[r²SCAN+rVV10] α-cristobalite SiO2(101) with 4.9 single silanols per nm², band of the bend of CH bonded to two C and O (mixed with the umbrella of CH3 bonded to C; 3 modes per cell) at the reacting site after the step O-SiMe3* + [AlMe2(OiPr)]2 → O-Al2Me3(OiPr)2* + SiMe4 (earlier: SiMe3(NMe2) binds at O-H and loses NMe2 as HNMe2), 1.6 nm² cell (remark: the product may have lower forms): contribution of the assigned motion to the band = 68 %
[r²SCAN+rVV10] a-InGaZnO₄ with 6.9 surface OH sites per nm², band of the rock of CH3 bonded to Al (the higher in wavenumber of 2 such; 2 modes per cell) at the reacting site before the step O-H* + O-AlMe2* → (O)2AlMe* + CH4 (earlier: AlMe3 monomer binds at O-H and loses Me as CH4), 1.2 nm² surface cell (remark: one small patch, and a learned potential made the glass; noisy force constants): contribution of the assigned motion to the band = 66 %